Computed values

compound & space group & system & method & remark & surface energy [J/m2] \\
\hline
Co4Ga3Al & P4/mmm & (110) surface, 8.0 Å film & LDA & doubtful: it includes the strain energy of another functional's geometry & 2.16 \\
GeSY(100) surface & I4/mmm & 3.7 Å thick layer & PET-OMat-S (machine-learned potential) & - & 0.72 \\
Mo6Ta(100) surface & I4/mmm & 4.7 Å thick layer & HISS & doubtful: it includes the strain energy of another functional's geometry & 3.94 \\
NiPt2Si4(10-11) surface & R-3m & 9.7 Å thick layer & HSE12s & doubtful: it includes the strain energy of another functional's geometry & 1.15 \\
Bi2RhY(100) surface & P4/nmm & 9.0 Å thick layer & r²SCAN+SOC & - & 0.61 \\
Cd3Zn2S3Se2 & Imm2 & (100) surface, 4.0 Å film & r²SCAN+rVV10 & doubtful: it includes the strain energy of another functional's geometry & 0.46 \\
N5Nb4(100) surface & I4/m & 13.7 Å thick layer & HSE06 & doubtful: it includes the strain energy of another functional's geometry & 1.97 \\
Hf3ZrC4 & P4/mmm & (110) surface, 11.6 Å film & r2SCAN & - & 1.84 \\
Ag2Ca3Ge4(010) surface & C2/m & 4.4 Å thick layer & MACE-MPA-0 (machine-learned potential) & - & 0.74 \\
AsSTh(100) surface & P4/nmm & 9.9 Å thick layer & PBEsol & - & 1.21 \\
Co2Sc2Si(100) surface & Immm & 5.6 Å thick layer & LDA & doubtful: it includes the strain energy of another functional's geometry & 2.12 \\
AgAuSb(110) surface & F-43m & 18.2 Å thick layer & HSEsol & doubtful: it includes the strain energy of another functional's geometry & 0.60 \\
O7Y2Zr2(010) surface & C2/m & 4.7 Å thick layer & HSE06 & - & 1.31 \\
Al2S3(100) surface & C2/m & 7.4 Å thick layer & HSE12 & doubtful: it includes the strain energy of another functional's geometry & 0.15 \\
Hf2MgS4(001) surface & C2/m & 11.0 Å thick layer & PBEsol & - & 1.72 \\
elpasolite Cl6Cs2FeNa(110) surface & - & 14.5 Å thick layer & mBEEF & doubtful: it includes the strain energy of another functional's geometry & 0.24 \\